Simulation summary

NbZnO3F (100) surface in C2/m, O-terminated, with Zn beneath by r2SCAN -> E_CBM − ESS (lowest unoccupied surface state) 0.13 eV, direction-averaged surface stress (tensile positive) 1.4 N/m
strontium platinum iridium oxide (Sr2PtIrO6) in C2/m, (110) slab, terminated by a half-occupied layer of Pt, with O beneath by r2SCAN -> E_CBM − ESS (lowest unoccupied surface state) 0.22 eV, direction-averaged surface stress (tensile positive) -0.1 N/m
wurtzite BAs (11-20) surface, BAs-terminated, with BAs beneath by r2SCAN -> E_CBM − ESS (lowest unoccupied surface state) 0.79 eV, direction-averaged surface stress (tensile positive) -0.3 N/m
chalcopyrite CdGeP2 (110) surface, P-terminated, with CdGe beneath by r2SCAN -> E_CBM − ESS (lowest unoccupied surface state) 0.32 eV, direction-averaged surface stress (tensile positive) 0.8 N/m
Gd2W4O15 in P21/c, (001) surface, ending in O over Gd and O by r2SCAN -> E_CBM − ESS (lowest unoccupied surface state) 0.61 eV, direction-averaged surface stress (tensile positive) -0.3 N/m
Na2UO2(BO3) in Cmcm, (110) surface, ending in O over O by r2SCAN+U -> E_CBM − ESS (lowest unoccupied surface state) 0.36 eV, direction-averaged surface stress (tensile positive) 0.5 N/m
calcium niobium nitride (Ca2NbN3) in C2/c, (110) slab, Ca-terminated, with N and Ca beneath by r2SCAN -> E_CBM − ESS (lowest unoccupied surface state) 0.23 eV, direction-averaged surface stress (tensile positive) 0.8 N/m
zinc-blende AlAs (110) surface in F-43m, AlAs-terminated, with AlAs beneath by r2SCAN -> E_CBM − ESS (lowest unoccupied surface state) 0.49 eV, direction-averaged surface stress (tensile positive) 0.6 N/m
orthorhombic TaLaO4 (010) surface, O-terminated, with La beneath by r2SCAN -> E_CBM − ESS (lowest unoccupied surface state) 0.10 eV, direction-averaged surface stress (tensile positive) 0.1 N/m
Ba2CuO6H6 (010) surface in P21/c, H-terminated, with a half-occupied layer of O4H2 and BaH beneath by r2SCAN -> E_CBM − ESS (lowest unoccupied surface state) 0.97 eV, direction-averaged surface stress (tensile positive) 0.3 N/m
bismuth aluminum fluoride (BiAlF6) in R-3, (01-12) slab, F-terminated, with 2 F beneath by r2SCAN -> E_CBM − ESS (lowest unoccupied surface state) 0.52 eV, direction-averaged surface stress (tensile positive) 1.3 N/m
copper magnesium oxide (Cu2Mg7O9) in P-1, (023) slab, Cu2Mg7O9-terminated, with Cu2Mg7O9 beneath by r2SCAN -> E_CBM − ESS (lowest unoccupied surface state) 0.67 eV, direction-averaged surface stress (tensile positive) 4.7 N/m
Cu2SiSe2S (110) surface in Cmc21, SiSeS-terminated, with Cu beneath by r2SCAN -> E_CBM − ESS (lowest unoccupied surface state) 0.25 eV, direction-averaged surface stress (tensile positive) 0.0 N/m
AgBSe2 (102) surface in I-42d, Se-terminated, with Ag2B2Se2 beneath by r2SCAN -> E_CBM − ESS (lowest unoccupied surface state) 0.71 eV, direction-averaged surface stress (tensile positive) 0.6 N/m
lithium ytterbium oxide (LiYbO2) in I41/amd, (001) slab, O-terminated, with LiYb beneath by r2SCAN -> E_CBM − ESS (lowest unoccupied surface state) 0.15 eV, direction-averaged surface stress (tensile positive) 1.3 N/m
VS3 in P21/m, (102) surface, ending in half a plane of S over S, V, S, S, half a plane of S and S by r2SCAN+rVV10 -> E_CBM − ESS (lowest unoccupied surface state) 0.39 eV, direction-averaged surface stress (tensile positive) 0.2 N/m
InSiO3 (10-10) surface in P-31m, terminated by 2 O, with Si beneath by r2SCAN -> E_CBM − ESS (lowest unoccupied surface state) 0.43 eV, direction-averaged surface stress (tensile positive) 1.7 N/m
Ca3GeO in Pnma, (100) surface, ending in Ca over CaGeO by r2SCAN (remark: The ionisation energy lies outside the usual range, so it may be wrong) -> E_CBM − ESS (lowest unoccupied surface state) 0.30 eV, direction-averaged surface stress (tensile positive) 0.7 N/m
iron oxide (Fe10O11) in P-1, (101) slab, O-terminated, with Fe beneath by r2SCAN+U -> E_CBM − ESS (lowest unoccupied surface state) 0.23 eV, direction-averaged surface stress (tensile positive) 2.4 N/m
dysprosium zirconium sulfide (Dy2ZrS5) in Pnma, (100) slab, terminated by a half-occupied layer of Zr2S2, with 2 S beneath by r2SCAN (remark: 4f levels left out) -> E_CBM − ESS (lowest unoccupied surface state) 0.14 eV, direction-averaged surface stress (tensile positive) 1.3 N/m
potassium cobalt chloride (K2CoCl4) in P21/c, (001) slab, K-terminated, with Cl beneath by r2SCAN+U+rVV10 -> E_CBM − ESS (lowest unoccupied surface state) 0.15 eV, direction-averaged surface stress (tensile positive) 0.0 N/m
cesium indium phosphide (Cs3InP2) in P-1, (110) slab, Cs-terminated, with Cs and 2 Cs beneath by r2SCAN+rVV10 -> E_CBM − ESS (lowest unoccupied surface state) 0.40 eV, direction-averaged surface stress (tensile positive) 0.4 N/m
MgNiO2 in I41/amd, (001) surface, ending in MgNiO2 over MgNiO2 by r2SCAN+U -> E_CBM − ESS (lowest unoccupied surface state) 0.55 eV, direction-averaged surface stress (tensile positive) 3.6 N/m
bismuth copper palladium sulfide (BiCuPdS3) in P212121, (010) slab, BiCuPdS3-terminated, with BiCuPdS3, pattern: 1 of 2 that end so beneath by r2SCAN -> E_CBM − ESS (lowest unoccupied surface state) 0.11 eV, direction-averaged surface stress (tensile positive) 1.2 N/m
LaScP2O8 (0001) surface in P-3m1, terminated by a half-occupied layer of LaO2, with P beneath by r2SCAN -> E_CBM − ESS (lowest unoccupied surface state) 0.65 eV, direction-averaged surface stress (tensile positive) -0.8 N/m
AlKH4P4O14 (-122) surface in P-1, terminated by H (out of HPO), with HO2 (out of HPO6), HPO, PO4 (out of HPO6), KAl, HPO6, PO (out of HPO) and HPO beneath by r2SCAN+rVV10 -> E_CBM − ESS (lowest unoccupied surface state) 0.28 eV, direction-averaged surface stress (tensile positive) 0.3 N/m
LiCaGaN2 in P21/c, (100) surface, ending in LiGa over N by r2SCAN -> E_CBM − ESS (lowest unoccupied surface state) 0.80 eV, direction-averaged surface stress (tensile positive) 2.1 N/m
potassium manganese sulfide (K2Mn3S4) in P2/c, (001) slab, terminated by a half-occupied layer of KMn, with S beneath by r2SCAN -> E_CBM − ESS (lowest unoccupied surface state) 0.56 eV, direction-averaged surface stress (tensile positive) 0.8 N/m
double perovskite NbCrSr2O6 (111) surface, terminated by a half-occupied layer of Cr, with SrO3 beneath by r2SCAN+U -> E_CBM − ESS (lowest unoccupied surface state) 0.39 eV, direction-averaged surface stress (tensile positive) -1.5 N/m
parakeldyshite (ZrNa2Si2O7) in P-1, (001) slab, NaO-terminated, with SiO beneath by r2SCAN -> E_CBM − ESS (lowest unoccupied surface state) 1.37 eV, direction-averaged surface stress (tensile positive) 1.4 N/m
Sr5Sb3F (101) surface in I4/mcm, terminated by a half-occupied layer of Sr, with Sb beneath by r2SCAN+rVV10 -> E_CBM − ESS (lowest unoccupied surface state) 0.31 eV, direction-averaged surface stress (tensile positive) 0.3 N/m
B3 BeS (110) surface, BeS-terminated, with BeS beneath by r2SCAN -> E_CBM − ESS (lowest unoccupied surface state) 0.27 eV, direction-averaged surface stress (tensile positive) 0.4 N/m